DFT results

r2SCAN+U run on Li3Mn(CO3)2(O2) in No. 2 finished: magnetic moment per atom = 0.00 μB/atom
r²SCAN run on Cu3GeO5 in No. 13 finished: heat of formation = -1.04 eV per atom